Computed values

Within optB88-vdW//rev-vdW-DF2, the surface reaction Al(CH3CH(CH2)CH3)2(ads) + NiCl2(ads) → Al(CH3CH(CH2)CH3)2Cl(ads) + NiCl(ads) on Al-terminated NiAl(100) (remark: this method puts whole depositions too far uphill) is found to have a reaction energy at infinite separation of the adsorbed species of -0.03 eV.

NiCl2* → NiCl* + Cl* on Si-terminated NiSi2(111) with 8.7 Cl nm⁻² preadsorbed (1.15 nm² cell) was studied in optB88-vdW//rev-vdW-DF2 (remark: this method puts whole depositions too far uphill; the surface itself rearranges; the layer rearranges into a higher form than its reference, and a lower one may exist), where its reaction energy at infinite separation of the adsorbed species equals -0.48 eV.

Within optB88-vdW//rev-vdW-DF2, H transfer from adsorbed SiH3CH3 to the surface, leaving adsorbed SiH2CH3, on Si-terminated C54-TiSi2(111) already bearing 1.7 C6H6 per square nanometer (1.82 nm² cell) (remark: not checked against measurements; an adsorbed state may be short-lived) is found to have a reaction energy at infinite separation of the adsorbed species of -0.34 eV.

Within HSE06-D3(BJ)//r2SCAN+rVV10, the etch step (*Ge)GeI3 + I(g) → *Ge• + GeI4(g) (I• breaking the last Ge-Ge back bond; once the site has reacted with 2 HI) on Ge(111):H with one H per top Ge (1.25 nm² cell) (remark: not checked against measurements; its electronic state is in doubt; without the halogen atom's spin-orbit coupling) is found to have an overall reaction energy, separated reactants to separated products of -0.63 eV.